Computed values

formula & symmetry & system & functional & remark & result \\
\hline
the reaction cyclo[CH2CH2CH2CH2CH2CH]* → cyclo[CH2CH2CH2CH2CHCH]* + H* on Rh(211) & - & - & harmonic transition-state theory on rev-vdW-DF2 & this method missed its lab check on barriers & lg(k_fwd/s⁻¹) at 200 °C 12.6; lg(k_fwd/s⁻¹) at 300 °C 12.7; lg(k_fwd/s⁻¹) at 400 °C 12.8; log10 of the reverse reaction rate per site in s⁻¹ at unit coverages and 300 °C 6.4 \\
MgO & - & Pd_i defect & DFT (r2SCAN) & - & Bader charge of the Pd atom in charge state +3 0.85 e; Bader charge of the Pd atom in charge state +2 0.53 e; Bader charge of the Pd atom in charge state +1 0.13 e; Bader charge of the Pd atom in charge state 0 -0.41 e \\
CoSi2 & Fm-3m & Ge on Si's site & DFT (r2SCAN) & not checked against measurements & dissolution energy of Ge with elemental bulk Ge and Si as reference states 0.77 eV \\
α-cristobalite SiO2 (101) with silanol number α_OH = 4.9 nm⁻² (single silanols) & - & C atom (in C2H6Si; bonded to 3 H and Si; one of 2 alike) of the adsorbed product of the step O-SiMe2(NMe2)* + H → O-SiMe2* + HNMe2 (earlier: SiMe2(NMe2)2 binds at O-H and loses NMe2 as HNMe2), surface coverage 0.61 nm⁻² & HSE06 ΔSCF on r2SCAN+rVV10 geometries & its lab check passed, but had no case like this; the product may have lower forms & BE(C 1s) relative to E_vac of the surface prior to adsorption (single-line experimental calibration) 290.03 eV \\
monoclinic P21/c Hf0.5Zr0.5O2 with 6.25% cation-site B doping and 1.56% of O sites vacant for charge compensation & - & stress-free, Hf15Zr15B2O63 SQS supercell, one configuration & r2SCAN+rVV10 & not checked against measurements & shortest lattice parameter of the pseudocubic cell 5.117 Å; median of the three pseudocubic lattice parameters 5.163 Å; longest edge of the pseudocubic cell 5.313 Å \\
Hf(HBr)(NH)Br adsorbed on Hf/N-terminated HfN(100) & - & - & rev-vdW-DF2 & this method missed its lab check; the program warned about an electronic state & E_f (vs. Hf(s), HBr(g), NH3(g), H2(g)) -3.72 eV \\
HfSiO4 & I41/amd & (Si_Hf–H_i) defect complex, charge +1, C1 symmetry, local vibrational mode: the highest of 3, mainly a stretch of O-H & DFT (r2SCAN) & rough, as the stretch pulls hard on its neighbours & harmonic vibrational frequency 3131 cm^-1; harmonic LVM frequency ω after D-for-H substitution at the defect 2285 cm^-1; harmonic LVM frequency with one ¹⁶O located 1.00 Å from the defect H replaced by ¹⁸O 3120 cm^-1 \\
4H-SiC & P63mc & Mn on Si's site, 4H polytype, charge -2, spin 5/2, on the hexagonal site of Si, about C3v symmetry, nucleus: C with 4 Si at 1.87 to 1.91 Å, 4.79 Å from the atom with the most spin, mean of 3 alike & hybrid DFT (HSE06) & - & carbon-13 contact hyperfine coupling 1.21 MHz; dipolar part of the ¹³C hyperfine interaction, (A∥ − A_iso)/2 0.22 MHz; net spin within the atom's Voronoi cell 0.004 electrons; s-orbital spin population in the atom's PAW sphere 0.001 electrons; p-projected spin magnetization within the atom's PAW sphere 0.002 electrons \\
vacuum-separated HfO2 (101) slab containing 6 cation planes and constructed from the tetragonal structure (space group P42/nmc) & - & 3.6 × 3.6 × 5.2 Å cell setting, bare surfaces, 2 Hf replaced by Dy in the 2nd cation layer and 1 O removed from the slab per 45 Å² cell & r2SCAN on r2SCAN+rVV10 geometries & not checked against measurements; the doped film is only metastable & solution energy (taking up bixbyite Dy2O3 and giving off monoclinic HfO2) -0.712 eV per Dy; doping-induced change in the vacuum level difference (dopant-side surface minus opposite surface) -1.13 eV \\
gaseous triethoxyphosphine (P(OEt)3) & - & C atom (bonded to 3 H and C; one of 3 alike), isolated gas-phase molecule & r2SCAN ΔSCF on r2SCAN+rVV10 geometries & - & E_B(C 1s) (E_vac = 0, calibrated to one experimental line) 290.67 eV; C 1s core-level shift with respect to C bound to 4 H atoms in gaseous CH4 -0.17 eV; ΔBE_initial(C 1s) vs. C bonded to 4 H in CH4(g) 0.38 eV; core-hole screening part of the C 1s CLS relative to C coordinated to 4 H in an isolated CH4 molecule -0.55 eV \\
Pd2N & Pnnm & - & optB88-vdW//rev-vdW-DF2 & not checked against measurements; counts from a falsely ferromagnetic state of an element; has imaginary modes & Gibbs free energy of formation at 200 °C from solid Pd and N2 gas at 1 bar (harmonic approximation) 0.654 eV atom⁻¹; Gibbs free energy of formation at 300 °C from solid Pd and N2 gas at 1 bar (harmonic approximation) 0.672 eV atom⁻¹; Gibbs free energy of formation at 400 °C from solid Pd and N2 gas at 1 bar (harmonic approximation) 0.688 eV atom⁻¹ \\
gaseous WCl5(OH) & - & name: pentachloro(hydroxo)tungsten & ωB97M-V//ωB97X-D3(BJ) & - & contribution of tungsten 5d atomic orbitals to the molecular orbital holding the excess electron in the relaxed anion 63 %; contribution of chlorine 3p atomic orbitals to the molecular orbital holding the excess electron in the relaxed anion 34 %; RMS radius of the excess-electron orbital in the relaxed anion 1.8 Å \\
amorphous phase of In-Ga-Zn-O with 3:1:2 cation stoichiometry & - & O atom (bonded to 2 In, 1 Ga and 1 Zn at 1.86 to 2.24 Å), quenched sample no. 1, free of defects & HSE06 on r2SCAN geometries & such values missed their lab check; a learned potential made the glass & ¹⁷O quadrupolar coupling constant C_Q 1.51 MHz \\
monoclinic HfO2 & - & Co_i defect, total magnetic moment 1 μB for q = +2 and 2 μB for q = +1 & HISS & a lower electronic state was found; the host also self-traps holes; such barriers missed their lab check, and real ones can be far lower & ΔE_b for hole capture, q = +1 (classical, from potential energy curves along the configuration coordinate) 0.96 eV; Marcus barrier for hole capture in charge state +1 0.86 eV \\
copper & Fm$\bar{3}$m & substitutional B impurity & RPBE & not checked against measurements & formation energy above that of the most favorable B site 0.44 eV \\
Cu/Ru(10-10) (single adatom) & - & - & r2SCAN+rVV10 & this method missed its lab check on metal adatoms; the slab's magnetism may be an artefact & adsorption energy relative to the free atom (negative = bound) -3.990 eV \\
a-SiCN:H (39 at.% H, Si36N22C28H54) & - & reaction Si-N + H2 → Si-H + H-N of one molecule with one Si-N bond, N bound to 3 Si is displaced from Si with 1 N and 3 C ligands, at a single representative 1.77 Å bond forming Si–N–Si angles of 113° and 119° & r2SCAN on r2SCAN+rVV10 geometries & not checked against measurements; the glass is a bond-switching model & energy of the pre-reaction complex relative to the gas-phase molecule and the bare glass -0.01 eV \\
surface step AlH(CH3)2Br* + TiBr3* → Al(CH3)2Br* + TiHBr3* on the aluminum-terminated (110) face of Al3Ti & - & - & harmonic transition-state theory on RPBE//rev-vdW-DF2 & the program warned about an electronic state; the path may rise further; only an estimate, as no saddle converged; further bonds break past the saddle & log10 of the forward rate constant in s⁻¹ at 200 °C, per site at unit coverages 6.0; log10 of the forward rate constant in s⁻¹ at 300 °C, per site at unit coverages 7.2; log10 of the forward rate constant in s⁻¹ at 400 °C, per site at unit coverages 8.1 \\
the reaction TiCl4* + Si* → TiCl3* + SiCl* on Si-terminated TiSi(210) (axes b < c < a) & - & - & rev-vdW-DF2 & this method missed its lab check; a lower minimum lies just before the saddle & E_a relative to separately adsorbed reactants 0.86 eV \\
Ga2O3 in the amorphous state & - & Ga atom (neighbours O at 1.80, 1.82, 1.85 and 1.92 Å; nearest metal Ga at 2.93 Å; 2.25 Å from the defect) at an O vacancy holding one H (charge 0; as H on metal; the missing O was bonded to 3 Ga; nearest metals Ga at 1.1 Å, Ga at 1.8 Å, Ga at 3.0 Å, Ga at 3.5 Å and Ga at 3.7 Å) & HSE06 on r2SCAN geometries & not checked against measurements; a learned potential made the glass; this method's Ga and In couplings were 30 to 70% too small in two measured radicals; the isotropic part lacks core polarization; this form is never the stable one in HSE06 & a_iso for ⁶⁹Ga -24.1 MHz; smallest-magnitude principal component of the ⁶⁹Ga HFC tensor -21.0 MHz; principal ⁶⁹Ga hyperfine coupling constant of intermediate magnitude -25.5 MHz; principal ⁶⁹Ga hyperfine coupling constant of largest magnitude -25.9 MHz \\
gaseous BCl(OH2) & - & name: aquachloroboron & binary-encounter-Bethe (BEB) theory on Hartree-Fock orbitals with an ωB97M-V threshold & not checked against measurements & Maxwellian EII rate coefficient at kT_e = 2 eV 1.2e-16 m³/s; Maxwellian EII rate coefficient at kT_e = 3 eV 1.1e-15 m³/s; Maxwellian EII rate coefficient at kT_e = 5 eV 8e-15 m³/s; Maxwellian EII rate coefficient at kT_e = 10 eV 4.5e-14 m³/s \\
vapor-phase conversion of SiCl(CH3)3 and Si2H6 into SiHCl(CH3)2 and CH3SiH2SiH3 by exchange of ligands & - & - & ωB97M-V//ωB97X-D3(BJ) & not checked against measurements & enthalpy of activation at 298 K (singlet pathway, from separated reactants) 277.4 kJ mol⁻¹ \\
amorphous In-Ga-Zn oxide (In:Ga:Zn = 1:3:6) & - & O atom (neighbours Ga at 1.84 Å (which has 4 O), Zn at 1.89 Å (3 O), In at 2.06 Å (5 O); 2.56 Å from the defect) at an O vacancy (charge +2; the missing O was bonded to 1 In and 3 Zn; nearest metals Zn at 2.2 Å, In at 2.4 Å, Zn at 2.8 Å, Ga at 3.0 Å and Zn at 3.0 Å) & LAK on r2SCAN geometries & such values missed their lab check; a learned potential made the glass & ¹⁷O quadrupolar coupling constant C_Q 5.88 MHz; quadrupolar asymmetry parameter η_Q 0.11 \\
Ge–H bond scission by HF2⁻(aq) in the SiGe model cluster GeH(SiH3)2–H & - & explicit solvation by 3 extra waters, 1 molar etchant, direct channel, not via an adduct & ωB97M-V/SMD//B3LYP-D4 & this method missed its lab check; the change with temperature is unreliable; ωB97M-V's barriers for Ge and SiGe are far above those from measured etch rates & Δ‡G at 80 °C (greatest increase from the reactants or any preceding local minimum) 143.7 kJ mol⁻¹; log10 of the per-bond transition state theory rate in s⁻¹ at 80 °C in 1 M etchant -8.4 \\